Computed values

Task: estimate the SevenNet-0 (machine-learned potential) result for RhCsSe₂ (space group P3̄m1).
Answer: ΔH_f -0.67 eV per atom

Task: estimate the SCAN+rVV10 result for a neutral vacant W site (Va_{W}) (site 1 of 2) in W₃Ti₂N₅ (space group P6̄m2) (40-atom simulation cell, with respect to the elemental phases) (remark: doubtful: it includes the strain energy of another functional's geometry).
Answer: E_form 2.79 eV

Task: estimate the HSE12s result for D022 niobium trialuminide.
Answer: density of states within about 0.4 eV of the Fermi energy 0.133 states/eV per atom

Q: What does PBEsol+SOC give for Rh₄Mg₈Ca (space group I4/mmm) (remark: doubtful: the average over energy may be far from the value at the Fermi level itself, and can even change the other way)?
A: The density of states within about 0.4 eV of the Fermi energy is 0.523 states/eV per atom.

Task: estimate the r2SCAN meta-GGA result for GaSn7Si6Ge10 (space group P1) (far pair) (remark: doubtful).
Answer: density of states within about 0.4 eV of the Fermi energy 0.108 states/eV per atom

Task: estimate the r2SCAN meta-GGA result for the ordered Ba₀.₅Sr₀.₂₅Ca₀.₂₅ (110) surface (space group F4̄3m) (6.6 Å slab).
Answer: workfunction 2.35 eV

Task: estimate the HSE06 hybrid DFT result for Sn₂Rh₃Y (space group P6mm).
Answer: density of states within about 0.4 eV of the Fermi energy 0.237 states/eV per atom

Q: What does HSE06 hybrid DFT give for V substituting for Mn in MnAl12 (space group Im-3) (1 in 4)?
A: The density of states within about 0.4 eV of the Fermi energy is 0.259 states/eV per atom.

Task: estimate the r2SCAN meta-GGA result for a neutral Sc-on-Rh antisite in MgScRhPt (space group F-43m) (32-atom cell).
Answer: density of states within about 0.4 eV of the Fermi energy 0.380 states/eV per atom

Q: What does GGA-PBEsol give for the TiIn₂O₃ (100) surface (space group Pnma) (12.0 Å slab)?
A: The surface energy per unit area is 0.35 J/m2.

Q: What does r2SCAN meta-GGA give for the ZnIr₂Sc₃ (110) surface (space group P4/mmm) (4.5 Å slab)?
A: The theoretical electronic band gap is 0.00 eV.

Q: What does HSE06 hybrid DFT give for a neutral Ir-on-Ti antisite in Ti3Nb3Ir2 (space group R32) (32-atom cell, from the pure elements) (remark: doubtful: it includes the strain energy of another functional's geometry)?
A: The E_form is -0.50 eV.

Task: estimate the PBEsol+DMFT result for V substituting for Ti (next to 8 Al and 4 Ti) in Ti3InAl2 (space group P4/mmm) (1 in 12).
Answer: largest long-lived d-shell local moment in the paramagnetic state 0.534 Bohr magnetons and highest instantaneous on-site magnetic moment of the d electrons 1.979 Bohr magnetons

Q: What does r2SCAN meta-GGA give for the CuRh₅Y₆ (010) surface (space group Cmmm) (21.5 Å slab)?
A: The surface energy per unit area is 1.31 J/m2.

Q: What does DFT-LDA give for neutral antisite Si on the Ir sublattice (Si_{Ir}) in IrLaSiP (space group P4/nmm) (32-atom simulation cell, with respect to the elemental phases) (remark: doubtful: it includes the strain energy of another functional's geometry)?
A: The E_form is 2.07 eV.

Q: What does r2SCAN meta-GGA give for Sc₂YO₄ (space group Cmcm)?
A: The lattice constant a is 3.118 Å, the lattice parameter b is 10.33 Å and the lattice parameter c is 10.30 Å.